| crystal | space group | method | enthalpy of formation [eV atom⁻¹] |
|---|---|---|---|
| PbCdNiO4 | Imma | r2SCAN+U | -1.22 |